DFT results

| Compound | Space group | System | Theory | Remark | Result |
|---|---|---|---|---|---|
| Hf3ZrN2 | Amm2 | -0.75% biaxial strain in the (100) plane | PBE | - | DOS near EF (about ±0.2 eV) 0.441 states/eV per atom; strain energy 2.335 meV per atom; avg. in-plane stress (+ = tension) -3.111 GPa |
| Ti2ZrMoSi4 | C2/m, no. 12 | - | r²SCAN | - | DOS near EF (about ±0.2 eV) 0.492 states/eV per atom |
| VMoSe5 | I4mm, no. 107 | - | PBE | - | DOS near EF (about ±0.2 eV) 0.709 states/eV per atom |
| Sn2CGe | P6_3mc, no. 186 | +1% equibiaxial strain in (0001) | LDA | - | DOS near EF (about ±0.2 eV) 0.134 states/eV per atom; strain energy 2.011 meV per atom; avg. in-plane stress (+ = tension) 1.606 GPa |
| Zn2PH | P-6m2, no. 187 | at 6 GPa | PBEsol+SOC | - | DOS near EF (about ±0.2 eV) 0.073 states/eV per atom |
| WP2 | Cmc2_1, no. 36 | - | BLYP | - | DOS near EF (about ±0.2 eV) 0.177 states/eV per atom |
| EuPdPtAs2 | P4/nmm, no. 129 | -1.5% equibiaxial strain in (001) | PBE | doubtful: the k-mesh, or the interpolation on it, may be too coarse | DOS near EF (about ±0.2 eV) 0.968 states/eV per atom; spin polarization around the Fermi energy 54.47 % |
| Hg2PBr | R3m | +3% biaxial strain in the (0001) plane, other dimensions held | PBE+D3(BJ) | - | DOS near EF (about ±0.2 eV) 0.114 states/eV per atom; strain energy 14.86 meV per atom; avg. in-plane stress (+ = tension) 2.483 GPa |
| Cu3Te2 | P4mm, no. 99 | - | PBE | - | DOS near EF (about ±0.2 eV) 0.385 states/eV per atom |
| AgCu3Ni2Sn2 | Amm2 | at 12 GPa | PBE | - | DOS near EF (about ±0.2 eV) 0.412 states/eV per atom |
| V2AlC MAX phase | P63/mmc | +2.4% uniaxial strain along [11-20] | PBEsol | - | DOS near EF (about ±0.2 eV) 0.567 states/eV per atom; strain energy 6.181 meV per atom; uniaxial stress (tension positive) 7.201 GPa |
| Zn4CI4 | I4/mmm, no. 139 | - | LDA | doubtful | DOS near EF (about ±0.2 eV) 0.283 states/eV per atom |
| ordered Zr0.5Ti0.5Si2 | F222, no. 22 | +2.4% equibiaxial strain in (001) | PBE | - | DOS near EF (about ±0.2 eV) 0.372 states/eV per atom; avg. in-plane stress (+ = tension) 6.079 GPa |
| Li3Ag5 | P3m1, no. 156 | - | PBE | - | DOS near EF (about ±0.2 eV) 0.331 states/eV per atom |
| In2Al2N3P | Pmm2, no. 25 | +1.5% equibiaxial strain in (001) | r²SCAN | - | DOS near EF (about ±0.2 eV) 0.054 states/eV per atom; strain energy 2.965 meV per atom; avg. in-plane stress (+ = tension) 2.111 GPa |
| TiWAl6 | P4/mmm, no. 123 | -1.6% equibiaxial strain in (001) | PBE | - | DOS near EF (about ±0.2 eV) 0.321 states/eV per atom; strain energy 7.965 meV per atom; avg. in-plane stress (+ = tension) -5.287 GPa |
| Hf2W2N5 | C2/m, no. 12 | +3% equibiaxial strain in (001) | optB88-vdW | - | DOS near EF (about ±0.2 eV) 0.228 states/eV per atom |
| W2AuAl5 | P4/mmm, no. 123 | at 10 GPa | LDA | - | DOS near EF (about ±0.2 eV) 0.208 states/eV per atom |
| FeCoPtNi | Pmmm | +0.8% biaxial strain in the (010) plane | optB88-vdW | - | DOS near EF (about ±0.2 eV) 0.742 states/eV per atom; ⟨vF⟩ 3.570 10⁵ m/s; spin polarization around the Fermi energy -50.39 %; largest local spin magnetic moment μ_spin 2.938 μ_B; strain energy 0.719 meV per atom; avg. in-plane stress (+ = tension) 1.184 GPa |
| BiTaSe4 | Cm, no. 8 | +2% equibiaxial strain in (100) | r²SCAN | - | DOS near EF (about ±0.2 eV) 0.281 states/eV per atom |
| RuIr | P4/mmm, no. 123 | - | PBEsol | - | DOS near EF (about ±0.2 eV) 0.899 states/eV per atom; ⟨vF⟩ 6.936 10⁵ m/s; ħω_p (directional average) 10.02 eV; basal-plane Drude plasma energy ħω_p 10.07 eV; c-axis Drude plasma frequency 9.911 eV; bulk resistivity × MFP, directional mean 3.921 10⁻¹⁶ Ω m² |
| SiC | P3m1, no. 156 | at 1 GPa | LDA | - | DOS near EF (about ±0.2 eV) 0.197 states/eV per atom |
| Co2MoVP4 | P-6m2, no. 187 | +3% strain along [0001], no Poisson relaxation | rSCAN | - | DOS near EF (about ±0.2 eV) 0.419 states/eV per atom |
| Hf4CN3 | Pm-3m, no. 221 | -0.5% equibiaxial strain in (001) | PBEsol | - | DOS near EF (about ±0.2 eV) 0.267 states/eV per atom; strain energy 1.435 meV per atom; avg. in-plane stress (+ = tension) -3.541 GPa |
| ZnSnN2 | P-6m2 | +2% uniaxial strain along [1-100], other dimensions held | PBEsol | doubtful | DOS near EF (about ±0.2 eV) 0.116 states/eV per atom |
| Ta5NbC3 | Cm, no. 8 | -3% equibiaxial strain in (100) | optB88-vdW | - | DOS near EF (about ±0.2 eV) 0.268 states/eV per atom |
| Sr2HfNbO6 | I4/m, no. 87 | -2.25% equibiaxial strain in (100) | PBE | - | DOS near EF (about ±0.2 eV) 0.237 states/eV per atom |
| ordered PtGe0.5Si0.5 | Pmn2_1, no. 31 | +1% equibiaxial strain in (010) | PBEsol | - | DOS near EF (about ±0.2 eV) 0.240 states/eV per atom; strain energy 2.367 meV per atom; avg. in-plane stress (+ = tension) 2.299 GPa |
| Ni3Cu2Al5 | P4/mmm, no. 123 | -1.5% [110] uniaxial strain | WC | doubtful: the k-mesh, or the interpolation on it, may be too coarse | DOS near EF (about ±0.2 eV) 0.275 states/eV per atom |
| HfZrTiSe6 | P3m1, no. 156 | - | r2SCAN+rVV10 | doubtful | DOS near EF (about ±0.2 eV) 0.387 states/eV per atom |
| Ni2GaAl2 | P3m1, no. 156 | - | r²SCAN | - | DOS near EF (about ±0.2 eV) 0.244 states/eV per atom |
| LaNi2ZnSi | I4mm, no. 107 | - | PBE | - | DOS near EF (about ±0.2 eV) 0.871 states/eV per atom |